Computed values

Cs2RbInCl4 (P2/m)
functional: r2SCAN+rVV10
effective hole mass parallel to b: 2.2 m₀
hole effective mass at 13° from the a axis: 3.0 m₀
m_h at 13° to the (001) plane normal: 4.0 m₀

LaZn₁₁Ge (C2/m, no. 12)
functional: DFT (r2SCAN)
CIELAB lightness: 89
colour parameter a*: -1
b*: 2
CIELAB chroma C*: 2

ZrI3 (P63/mcm)
functional: r2SCAN+rVV10
real part ε_1 of the complex permittivity for 633 nm light: 5.3
imaginary part of the relative permittivity at 633 nm: 0.20

BaTbPuO6 (P-31c)
functional: DFT (r2SCAN)
conduction-band density-of-states effective mass: 13 m₀
conduction-band effective DOS at 300 K: 1.1e+21 cm^-3
gap to the next-higher conduction band in the same spin channel: 0.00 eV
opposite-spin CB edge relative to the overall CB minimum: 0.15 eV
hole eff. mass: 4.3 m₀
density-of-states mass m_d* for holes: 2.8 m₀

TiFe₆Ge (P4/mmm, no. 123)
functional: DFT (r2SCAN)
bare plasma frequency ω_pl: 3.96 eV
v_F,rms: 3.53 ×10⁵ m/s
figure of merit ρ_0λ: 14.1 ×10⁻¹⁶ Ω m²
lowest free-carrier plasma energy: 3.34 eV
largest principal value of ω_p: 4.23 eV
ρ × λ (best axis): 12.7 ×10⁻¹⁶ Ω m²

La₂Ru₃ (Fdd2, no. 43)
functional: DFT (r2SCAN)
interband part of Im ε(ω) at a photon energy of 3 eV: 21
interband part of Im ε(ω) at a photon energy of 5 eV: 8.8

Cs4ReO5 (I4)
functional: hybrid DFT (HSE06)
calculated lowest direct bandgap: 2.01 eV

La₂MgS₄ (I4̄2d, no. 122)
functional: DFT (r2SCAN)
volume: 23.1 Å^3/atom

Ba2Mg17 (R-3m)
functional: DFT (r2SCAN)
unscreened intraband plasma energy: 3.31 eV
lowest bare plasma energy over all polarisations: 3.17 eV
lowest plasmon energy: 10.00 eV
negative of the ratio of the real to the imaginary part of the permittivity at 633 nm: 1.3
solar-weighted absorptance of an optically thick sample: 23 %
T_lum (film thickness 10 nm): 25 %

KLi₂UBr₆ (C2/c, no. 15)
functional: r2SCAN+U
volume: 36.5 Å^3/atom

Ba₃ZnGa₄ (Pmmn, no. 59)
functional: DFT (r2SCAN)
per-atom electron population of the occupied Ba(5p) states: 6.0
E_F-referenced center of mass of the occupied Ba 5p partial DOS: -14.20 eV
per-atom electron population of the occupied Zn(3d) states: 10
E_F-referenced center of mass of the occupied Zn 3d partial DOS: -7.47 eV
per-atom electron population of the occupied Ga(4s) states: 1.4
E_F-referenced center of mass of the occupied Ga 4s partial DOS: -5.58 eV

LaMgIr₂Ge₂ (P3̄m1, no. 164)
functional: DFT (r2SCAN)
per-atom electron population of the occupied La(5d) states: 2.1
E_F-referenced center of mass of the occupied La 5d partial DOS: -2.68 eV
per-atom electron population of the occupied La(4f) states: 0.2
E_F-referenced center of mass of the occupied La 4f partial DOS: -1.76 eV
per-atom electron population of the occupied Ir(5d) states: 8.2
E_F-referenced center of mass of the occupied Ir 5d partial DOS: -2.76 eV